Simulation summary

ωB97M-V/SMD//B3LYP-D4 with 12 explicit outer waters run on loss of H⁺ from the neutral complex [MoOF(OH)2(H2O)2] to give [MoOF(OH)3(H2O)]⁻ in water (remark: this method missed its lab check; the method's mean absolute error on like measurements is 1.6 log units) finished: acid ionization constant (pK_a) at 25 °C = 5.6, standard Gibbs energy of reaction (ΔrG°) at 25 °C = 32.1 kJ/mol
LC-ωPBE-D3(BJ)/SMD//B3LYP-D4 with no outer waters and a literature proton hydration energy run on formation of neutral [Cr(C6H4O2)(OH)(H2O)3] and H⁺ from the [Cr(C6H4O2)(H2O)4]⁺ cation in water, ligand, in any protonation state: catecholate (remark: the same calculation in ωB97M-V/SMD missed its lab check; the method's mean absolute error on like measurements is 4.1 log units) finished: acid ionization constant (pK_a) at 25 °C = 6.2
r²SCAN-D4/SMD//B3LYP-D4 with no outer waters and a literature proton hydration energy run on the aqueous equilibrium [Ba(H3SiO4)(H2O)8]⁺ ⇌ [Ba(H2SiO4)(H2O)8] + H⁺, ligand, in any protonation state: silicate (remark: the same calculation in ωB97M-V/SMD missed its lab check; the method's mean absolute error on like measurements is 4.0 log units) finished: acid ionization constant (pK_a) at 25 °C = 15.4
ωB97M-V/SMD//B3LYP-D4 with 12 explicit outer waters run on aqueous equilibrium [As(C2H4NO2)(OH)5]⁻ ⇌ [AsO3(C2H4NO2)]²⁻ + 2 H2O + H⁺, ligand, in any protonation state: glycinate (remark: this method missed its lab check; the method's mean absolute error on like measurements is 1.6 log units) finished: acid ionization constant (pK_a) at 25 °C = 9.2, standard Gibbs energy of reaction (ΔrG°) at 25 °C = 52.3 kJ/mol
PBE0-D3(BJ)/SMD//B3LYP-D4 with 12 explicit outer waters run on formation of neutral [Sn(CH2N5)(OH)(H2O)2] and H⁺ from the [Sn(CH3N5)(OH)(H2O)2]⁺ cation in water, ligand, in any protonation state: 5-aminotetrazolate (remark: the same calculation in ωB97M-V/SMD missed its lab check; the method's mean absolute error on like measurements is 2.2 log units) finished: acid ionization constant (pK_a) at 25 °C = 0.9
PBE0-D3(BJ)/SMD//B3LYP-D4 with 12 explicit outer waters run on formation of neutral [Ca(C2O4)(H2O)6] and H⁺ from the [Ca(C2HO4)(H2O)6]⁺ cation in water, ligand, in any protonation state: oxalate (remark: the same calculation in ωB97M-V/SMD missed its lab check; the method's mean absolute error on like measurements is 2.2 log units) finished: acid ionization constant (pK_a) at 25 °C = 2.0
PBE0-D3(BJ)/SMD//B3LYP-D4 with 12 explicit outer waters run on loss of H⁺ from the neutral complex [TiO(H2PO4)2(H2O)3] to give [Ti(H2PO4)2(OH)3(H2O)]⁻ in water, ligand, in any protonation state: phosphate (remark: the same calculation in ωB97M-V/SMD missed its lab check; the method's mean absolute error on like measurements is 2.2 log units) finished: acid ionization constant (pK_a) at 25 °C = 0.4
ωB97M-V/SMD//B3LYP-D4 with 12 explicit outer waters run on reaction [TaO(H3SiO4)(OH)3(H2O)]⁻(aq) ⇌ [TaO(H2SiO4)(OH)3(H2O)]²⁻(aq) + H⁺(aq), ligand, in any protonation state: silicate (remark: this method missed its lab check; the method's mean absolute error on like measurements is 1.6 log units) finished: acid ionization constant (pK_a) at 25 °C = 9.5, standard Gibbs energy of reaction (ΔrG°) at 25 °C = 54.1 kJ/mol
ωB97M-V/SMD//B3LYP-D4 with no outer waters and a literature proton hydration energy run on loss of H⁺ from the neutral complex [Ta(H3SiO4)2(OH)3(H2O)] to give [Ta(H3SiO4)2(OH)4]⁻ in water, ligand, in any protonation state: silicate (remark: this method missed its lab check; the method's mean absolute error on like measurements is 4.1 log units) finished: acid ionization constant (pK_a) at 25 °C = 1.5, standard Gibbs energy of reaction (ΔrG°) at 25 °C = 8.7 kJ/mol
r²SCAN-D4/SMD//B3LYP-D4 with 12 explicit outer waters run on [Ce(C6H6O7)(H2O)5]2+ = [Ce(C6H5O7)(H2O)5]+ + H+ (aqueous), ligand, in any protonation state: citrate (remark: the same calculation in ωB97M-V/SMD missed its lab check; the method's mean absolute error on like measurements is 2.6 log units) finished: acid ionization constant (pK_a) at 25 °C = -2.3
DLPNO-CCSD(T)/CBS//B3LYP-D4 plus ωB97M-V/SMD solvation with no outer waters and a literature proton hydration energy run on formation of neutral [Co(C2O4)(OH)(H2O)3] and H⁺ from the [Co(C2O4)(H2O)4]⁺ cation in water, ligand, in any protonation state: oxalate (remark: the same calculation in ωB97M-V/SMD missed its lab check; the method's mean absolute error on like measurements is 4.4 log units; a large T1 diagnostic) finished: acid ionization constant (pK_a) at 25 °C = 1.6
PBE0-D3(BJ)/SMD//B3LYP-D4 with 12 explicit outer waters run on reaction [Sn(C6H5O7)(H2O)]⁻(aq) ⇌ [Sn(C6H4O7)(H2O)]²⁻(aq) + H⁺(aq), ligand, in any protonation state: citrate (remark: the same calculation in ωB97M-V/SMD missed its lab check; the method's mean absolute error on like measurements is 2.2 log units) finished: acid ionization constant (pK_a) at 25 °C = 2.5